Computed values

CuSb<sub>2</sub>Si (P4/mmm), at 6 GPa by AM05 (remark: doubtful) -> mean Fermi velocity 10.34 10⁵ m/s
AlBN<sub>2</sub> (R3m), -1% biaxial strain in the (0001) plane by SevenNet-l3i5 (machine-learned potential) -> lowest optical phonon at the zone centre (negative if imaginary) 279.1 cm⁻¹
InN<sub>3</sub>Sc<sub>2</sub> (I4/mmm) by DFT (PBEsol) -> lowest optical phonon at the zone centre (negative if imaginary) 133.3 cm⁻¹
ordered Ga<sub>0.4</sub>Al<sub>0.6</sub>As (I-4m2), +1.6% biaxial strain in the (001) plane, other dimensions held by DFT (PBE) -> mean distance to the nearest neighbour 2.509 Å, shortest distance from Ga to its first shell of neighbours 2.519 Å, longest distance from Ga to its first shell of neighbours 2.519 Å
ordered AlAs<sub>0.5</sub>Sb<sub>0.5</sub> (P-4m2), +2% biaxial strain in the (001) plane, other dimensions held by BLYP -> calculated band gap 0.73 eV
Ag<sub>3</sub>Fe<sub>2</sub>Pd<sub>3</sub> (P4mm), on the lattice of Fe2Co3Ag3 by LAK -> density of states within about 0.2 eV of the Fermi level 0.689 states/eV per atom, largest spin moment on one atom 3.382 μB
B<sub>3</sub>InN<sub>4</sub> (Imm2), at 3 GPa by rev-vdW-DF2 -> volume 10.5 Å³ per atom
L12 Fe3Pt (Pm-3m), +2.4% biaxial strain in the (001) plane, other dimensions held by WC -> net magnetic moment 2.16 μB per atom [experiment: unstrained Fe3Pt (Cu3Au (L1_2) type, ordered, Pm-3m): saturation moment per atom 2.2 μB (extrapolated to 0 K, magnetization)]